methylated a-SiO$_2$ representing SiOCH, with surface densities of 2.8 nm⁻² for Si-CH$_3$ and 1.4 nm⁻² for OH, reaction O-H* + MoOF4 → O-MoF4(OH)*, surface cell area 1.45 nm², p = 10 Pa; transition-state theory on ωB97M-V//r2SCAN+rVV10 (remark: r2SCAN+rVV10 missed its lab check on sticking probabilities; a higher saddle may lie on the way; an unconfirmed saddle; one patch of a glass that a learned potential made; the product can fall back, so it assumes a further step that takes 1 s; the slab may have a lower form; with estimated vibrations); log10 of the net rate per site in s⁻¹, ignoring competing reactions (150 °C): -12.7; log10 of the net rate per site in s⁻¹, ignoring competing reactions (250 °C): -12.9; log10 of the net rate per site in s⁻¹, ignoring competing reactions (350 °C): -13.0; log10 of the net rate per site in s⁻¹, ignoring competing reactions (450 °C): -13.1
Ti(NH$_2$)I/TiN(100) with mixed N/Ti termination; rev-vdW-DF2 (remark: this method missed its lab check); formation energy (against Ti(s), HI(g), NH3(g) and H2(g)): -2.86 eV
hexagonal GaN, point defect $\mathrm{Mg_{i}}$, charge state +2, free-carrier scattering neglected, defect concentration 1 × 10²⁰ cm⁻³, T = 300 K, RTA; HSE06 (partly with r2SCAN force constants) + T-matrix and Boltzmann transport (remark: the same calculation in r2SCAN missed its lab check on dopants that give free carriers; the defect's scattering is probably a little low); phonon frequency (below which 50% of the heat is carried): 2.0 THz; phonon mean free path (below which 50% of the heat is carried): 1300 nm
electron-impact ion-pair formation from gas-phase GeHBr giving GeH⁺ and Br⁻; CCSD(T)//ωB97X-D3(BJ) (remark: not checked against measurements); thermochemical threshold energy at 0 K: 7.90 eV
CoSi (#198), phosphorus atoms randomly occupying silicon lattice sites, Si-site fraction 12%, overall site fraction 6.2/100; GGA-PBEsol; typical distance from P to the nearest P: 3.29 Å; typical distance from P to the nearest Si: 2.72 Å; typical distance from P to the nearest Co: 2.25 Å; typical distance from Si to the nearest Si: 2.68 Å; typical distance from Si to the nearest Co: 2.30 Å; typical distance from Co to the nearest Co: 2.65 Å
Ru(0001) under a methylated silica monolayer that faces it with 2 methyl groups and 2 hydroxyl groups per Si8O12 cell, model low-k dielectric; RPA (remark: not checked against measurements; an idealized interface; sensitive to the k-points); work of adhesion: 0.168 J/m²
bare Pnma-NiSi(010) (shortest cell edge along b), surface Ni atom (bonded to 4 Si, and to S of the adsorbate; 0.2 Å above the adsorbate-free surface's top heavy atom; one of 2 alike) beside intact adsorbed H2S, coverage = 0.89/nm2; PBEsol ΔSCF on r2SCAN+rVV10 geometries (remark: its lab check passed, but had no case like this; the thin slab distorts; the surface is metastable, as it has a lower form; its calibration, in a metal, may not carry over; at best metastable, as a reacted form is lower; a bond of the surface opens); core-level Ni 2p3/2 binding energy (from the Fermi level, calibrated to one measured line): 852.94 eV
dissociation of C$_2$F$_5$Br into C$_2$F$_5$ and Br in the gas phase, parent molecule: bromopentafluoroethane; CCSD(T)//ωB97X-D3(BJ) (remark: not checked against measurements); bond dissociation energy at 0 K: 2.91 eV
amorphous-phase HfO$_2$, reaction Hf-O + CH3OH → Hf-OCH3 + H-O of one molecule with one Hf-O bond, single typical site: bond length 2.2 Å, Hf under attack with 8 O neighbors, departing O with 3 Hf neighbors and angles to the bond of 103° and 144°; r2SCAN+rVV10 (remark: a learned potential made the glass; other bonds change too); zero-point correction to the energy of the molecule beside the bond before it reacts (relative to the free gas and the empty glass): 0.17 eV
adsorbed cyclo[C(C(CH$_2$)$_2$)CCHC(CH$_3$)CHCH] on the Ru(10$\bar{1}$5) surface; RPBE//rev-vdW-DF2 (remark: the same calculation in rev-vdW-DF2 missed its lab check); formation energy (against CH4(g) and H2(g)): 10.90 eV
LaPt$_2$B$_2$C (#139), after r2SCAN structural relaxation; r2SCAN + spin-orbit coupling; mean Fermi velocity: 5.76 ×10⁵ m/s
amorphous In-Ga oxide (In:Ga = 1:5), hydroxyl's O at interstitial H (charge +1); LAK on r2SCAN geometries (remark: such values missed their lab check; a learned potential made the glass; some sites include a lasting rearrangement of the glass); size of the quadrupole coupling C_Q of ¹⁷O (mean over 8 sites): 6.22 MHz; size of the quadrupole coupling C_Q of ¹⁷O (lowest of 8 sites): 4.91 MHz; size of the quadrupole coupling C_Q of ¹⁷O (highest of 8 sites): 7.38 MHz; scatter (1σ) of the size of the quadrupole coupling C_Q of ¹⁷O (over 8 sites): 0.90 MHz; size of the quadrupole coupling C_Q of ¹⁷O (mean over the 4 sites where it's bonded to 2 Ga): 6.61 MHz; size of the quadrupole coupling C_Q of ¹⁷O (mean over the 3 sites where it's bonded to 1 In and 1 Ga): 5.92 MHz
CH$_3$OH(a) → CH$_3$O(a) + H(a) on the (110) face of CsCl-prototype RuSi terminated by both Ru and Si; RPBE//rev-vdW-DF2; activation barrier from the adsorbed reactant: 0.75 eV; energy of the transition state relative to the gas-phase reactant: 0.73 eV
gas-phase reaction GeH3(OSiMe3) → GeH2 + SiMe3(OH); PBE0-D3(BJ) (remark: not checked against measurements); activation enthalpy at 298 K (one step): 233.1 kJ/mol; activation entropy at 298 K and 1 bar (one step): -7 J/(mol K)
one added water molecule (whole or as two hydroxyls) in amorphous Ga-Zn oxide (Ga:Zn = 1:5), at a site beside a void where it rests at charge 0 as two hydroxyls, with O bonded to Ga at 1.89 Å, Zn at 1.98 Å, and O bonded to Zn at 1.95 Å, Zn at 2.02 Å, Zn at 2.11 Å, Fermi level at the conduction band minimum, against water vapour; HISS (remark: a learned potential made the glass; not checked against measurements, and a related check on crystals missed; without dispersion; one site in one model); formation energy (charge 0): -2.00 eV
Ga$_2$O$_3$ with an amorphous structure, Ga atom (bonded to 4 O; to 5 O without the defect; 2.30 Å from the defect) at an O vacancy (charge +2; the missing O was bonded to 3 Ga; nearest metals Ga at 2.1 Å, Ga at 2.1 Å, Ga at 2.3 Å, Ga at 2.7 Å and Ga at 3.1 Å); LAK on r2SCAN geometries (remark: such values missed their lab check; a learned potential made the glass); quadrupole coupling C_Q of ⁷¹Ga: 15.7 MHz